Calculated properties

| formula | system | theory | remark | result |
|---|---|---|---|---|
| H-terminated Si(100)-(2×1) with one H per dimer atom | reaction Si-H* + FeCp2 → Si-Fe(C5H5)* + CpH (ligand exchange on a hydrogen-ended surface), surface cell area 1.18 nm² | HSE06-D3(BJ)//r²SCAN+rVV10 | not checked against measurements; a spin crossing wasn't calculated | activation barrier from the adsorbed state 2.16 eV; E_TS − E(separated reactants) 1.55 eV; backward barrier, largest climb from a minimum to a saddle 0.17 eV |
| α-cristobalite SiO2(101) at a hydroxyl coverage of 4.9 nm⁻² (one OH per silanol Si) | reaction Y-O-H* + SiH3(NiPr2) → Y-O-SiH3* + HNiPr2 (next cycle's ligand exchange; following O-H* + YCp3 → O-Y(C5H5)2* + CpH and then O-Y(C5H5)2* + H2O → O-Y(C5H5)(OH)* + CpH and then O-Y(C5H5)(OH)* + H2O → O-Y(OH)2* + CpH; the grafted Y is bonded to three O and one OH of the surface), 1.63 nm² surface cell | HSE06-D3(BJ)//r²SCAN+rVV10 | r2SCAN+rVV10 missed its lab check on barriers; a barrierless path may exist; a surface group had already gained or lost an atom, unlike in the equation; the reference surface relaxed to a lower form; the starting fragment isn't quite the equation's | E_a (from the adsorbed state) 0.53 eV; barrier height measured from the separated reactants -0.29 eV; activation barrier for the reverse reaction, starting from the adsorbed products 1.05 eV; effective barrier with desorption included (largest climb from any state to a later one along the reaction path) 0.53 eV |
| amorphous Si3N4 slab bearing 4.3 NH2 and 4.3 NH per square nanometer of surface | etch step (*N)SiF3 + HCl(g) → *NH + SiClF3(g) (HCl breaking the last Si-N back bond; once the site has reacted with 2 HF), scission of the 1.67 Å bond at the Si with starting bonds Si-F 1.58, 1.58, 1.58 Å and Si-N 1.67 Å, in-plane cell area 1.16 nm² | HSE06-D3(BJ)//r²SCAN+rVV10 | r2SCAN+rVV10 missed its lab check on barriers; a higher saddle may lie on the way; a proton is already shared or passed in the adsorbed state; its edge-sharing tetrahedra may be unusually reactive; one patch of a glass that a learned potential made; one site of one small amorphous model; the surface is metastable, as it has a lower form | energy barrier from the adsorbed reactants to the transition state 1.48 eV; effective barrier (largest energy rise from an earlier to a later state along the pathway, including desorption) 1.62 eV |
| amorphous Al2O3 surface bearing 7.2 OH groups per nm² | reaction O-H* + WF6 → O-WF5* + HF (first ligand exchange), surface cell area 1.11 nm² | RPBE//r²SCAN+rVV10 | r2SCAN+rVV10 missed its lab check on barriers; one patch of a glass that a learned potential made; other bonds change too | activation barrier from the adsorbed state 0.08 eV; E_TS − E(separated reactants) 0.24 eV; E_a,rev (from adsorbed products) 0.64 eV; overall reaction barrier, maximum energy rise from any state to a subsequent state, including product desorption 0.26 eV |
| H-terminated Ge(100)-(2×1) (one H per dimer atom) | etch step (*Ge)2(*GeH)GeCl + HCl(g) → (*Ge)(*GeH)GeCl2 + *GeH (HCl breaking the Ge-Ge back bond), 1.28 nm² supercell | r²SCAN+rVV10 | this method missed its lab check on barriers | energy barrier from the adsorbed reactants to the transition state 1.53 eV; energy of the transition state with respect to the infinitely separated reactants 1.22 eV; activation energy of the reverse reaction 1.09 eV; overall reaction barrier, taken as the greatest climb from any state to one after it 1.53 eV |